When the trigonal AlMn$_2$O$_6$(10$\bar{1}$0) surface [P$\bar{3}$1m, #162] (16.3 Å thick film) is calculated with HSE06 (remark: doubtful), the electron affinity is 6.59 eV.
We ran HSEsol on a neutral vacancy on the Se sublattice (4-fold site) in rhombohedral Cr$_3$Se$_8$ [R$\bar{3}$, #148] (supercell of 33 atoms) and found that its net spin moment of the cell is 26.02 μB and its largest spin moment on one atom is 3.255 μB.
When tetragonal Mn$_5$CuS$_8$ [I$\bar{4}$m2, #119] is calculated with r2SCAN, the density of states within about 0.4 eV of the Fermi level is 0.418 states/eV per atom, the spin polarisation near the Fermi level is 93.62 % and the largest spin moment on one atom is 4.076 μB.
We ran PBEsol on monoclinic Sn$_2$Ag$_8$Mg [C2/m, #12] and found that its formation energy is -0.07 eV/atom.